Calculated properties

[r2SCAN] AcGaO3 (Imma): theoretical bandgap = 3.83 eV
[HSE06] LuAsO3 (Pnma): theoretical bandgap = 3.96 eV
[HSE06] CaAlSnN3 (Pmc21): theoretical bandgap = 2.60 eV
[B3LYP] Li7Ge2B3O12 (I-4): theoretical bandgap = 6.53 eV
[HSE06] Al38VN39 (P31m): theoretical bandgap = 2.44 eV
[r2SCAN] Sr4AgO6 (C2/c): theoretical bandgap = 0.69 eV
[HSE06] Hg3CrO6 (R3m): theoretical bandgap = 2.16 eV
[r²SCANh] Ag3AsSe4 (I-42m): theoretical bandgap = 0.68 eV
[HSE06 with spin-orbit coupling] NiSi5P4 (I-4): theoretical bandgap = 0.73 eV
[HSE06] MgAlSiN3 (Cc): theoretical bandgap = 5.50 eV
[r²SCANh] Cu16In8Al8SnS31 (P1): theoretical bandgap = 0.85 eV
[r2SCAN] YInAs (P4/nmm): theoretical bandgap = 0.00 eV
[HSE06] TiSnO4 (Pbcn): theoretical bandgap = 4.18 eV
[HSE06] Na5TlCo2Hf2V6O24 (C2): theoretical bandgap = 3.64 eV
[an optimally tuned hybrid with spin-orbit coupling] K2BiS2 (P-1): theoretical bandgap = 2.64 eV
[HSEsol] TlBiS2 (R-3m): theoretical bandgap = 0.70 eV; vs measured: band gap 0.4 eV
[evGW0] ordered In0.25Al0.75P (P63mc): theoretical bandgap = 2.68 eV
[HSE06] ordered CdIn1.2Al0.8S4 (I-4): theoretical bandgap = 3.06 eV
[HSE06] LiTlMg2Zn4S8 (P-42m): theoretical bandgap = 2.72 eV
[HSE06] RbZnP (P63/mmc): theoretical bandgap = 1.42 eV
[HSE06] CsCdGa3Sn4Te4 (P-3m1) (remark: without spin-orbit coupling): theoretical bandgap = 0.09 eV
[r2SCAN] CoRhAs (Pnma): theoretical bandgap = 0.00 eV
[HSE06] wakefieldite (YVO4): theoretical bandgap = 4.49 eV; vs measured: band gap 3.7 eV (host lattice of activated phosphor)
[r2SCAN] TiSi3C4 (R3m): theoretical bandgap = 1.46 eV